orthorhombic Ag3Cu2GaPd2 [No. 47] was studied in DFT-PBEsol (remark: doubtful: it includes the strain energy of another functional's geometry), where its ΔHf equals -0.15 eV atom⁻¹.
Within MACE-MPA-0 (machine-learned potential), triclinic CHfNZr [No. 1] is found to have a ΔHf of -1.32 eV atom⁻¹.
Within DFT-PBEsol, monoclinic Nb2Se5 [No. 12] is found to have a ΔHf of -0.38 eV atom⁻¹.
orthorhombic LiCH3S3 [No. 33] was studied in r2SCAN+D4, where its ΔHf equals -0.30 eV atom⁻¹.